| Crystal | System | Method | Remark | Result |
|---|---|---|---|---|
| clean GaAs (110) facet | neutral S atom on As's site, slab model with a 1.35 nm² lateral cell | rev-vdW-DF2//r2SCAN+rVV10 | r2SCAN+rVV10 missed its lab check; may include the trapping of the dopant's carrier | segregation energy, 6th atomic layer → first (top) atomic layer (negative = favourable) -0.75 eV; E(layer 2) − E(layer 6) -0.39 eV; E_seg(6→3), negative = favourable -0.19 eV; segregation energy from the sixth to the fourth atomic layer, negative if favourable -0.20 eV |
| Cl-covered Ge(110) | neutral Sb atom on Ge's site, slab model with a 1.36 nm² lateral cell | RPBE//r2SCAN+rVV10 | r2SCAN+rVV10 missed its lab check; includes the strain of a crowded layer | segregation energy, 6th atomic layer → first (top) atomic layer (negative = favourable) -0.44 eV; E(layer 2) − E(layer 6) -0.39 eV; E_seg(6→3), negative = favourable -0.10 eV; segregation energy from the sixth to the fourth atomic layer, negative if favourable -0.07 eV; E_seg(6→1) with the top-site Cl removed as ½ Cl2, negative if favourable -0.47 eV |